DFT results

- CsCuGeS4 (P42/mnm): DFT (r2SCAN) ΔHf -0.63 eV per atom